Calculated properties

* (010) SnGeBi2Se5 surface in Cm, t_film = 5.8 Å: HSE06 theoretical VBM–CBM gap 1.80 eV
* Au12AgZn3 in P4/mmm, neutral point defect Vac_Au (site 2 of 5), 32-site supercell, all Δμ = 0 relative to the elemental phases: PBEsol formation enthalpy 0.59 eV
* MgSn4ZnO6, neutral point defect Zn_Sn (site 2 of 4) in a sheet, 36-atom simulation cell: LDA (remark: doubtful) ionization potential 4.97 eV
* (110) HfZr4Ag surface in P4/mmm, t_film = 8.8 Å: HSE06 electronic DOS in a window of about ±0.2 eV centered on the Fermi energy 1.247 states/eV per atom
* YGaO3 in R-3c: PBEsol orientationally averaged electronic relative permittivity ε_r,∞ 4.638, isotropically averaged refractive index n(λ → ∞) 2.154, Δn (n_e − n_o) -0.081
* Co3Al4 in R-3m, (10-11) surface, 10.2 Å film: r²SCAN theoretical VBM–CBM gap 0.00 eV
* ZrWO4 in I41/amd, neutral point defect Zr_i, 24-site supercell, all Δμ = 0 relative to the elemental phases: HSE06 (remark: doubtful: it includes the strain energy of another functional's geometry) formation enthalpy -0.33 eV
* (110) Y3Cu2Zn4 surface in C2/m, t_film = 7.9 Å: r²SCAN theoretical VBM–CBM gap 0.00 eV